DFT results

Formula  Case  Method  Remark  In 1s binding energy shift in the initial-state approximation, relative to the In mean in the pristine film [eV]  ΔEB(In 1s, initial state) with respect to the same site in the defect-free cell [eV]
low-density non-crystalline InGaZnO4 (mass density 5.24 g/cm³)  In atom (bonded to 6 O; 2.94 Å from the defect) at an O vacancy holding one H (charge -1; as H on metal; the missing O was bonded to 2 Ga and 1 Zn; nearest metals Zn at 1.5 Å, Ga at 1.7 Å, Ga at 2.1 Å, In at 3.3 Å and In at 3.8 Å)  DFT (r2SCAN)  not checked against measurements; a learned potential made the glass; metals trap two of the electrons, and in HSE06 such forms are almost never as stable as charge +1; without the cell's charged background, about 0.2 eV higher per unit of positive charge; with the core hole its sign may differ  -0.01  -0.18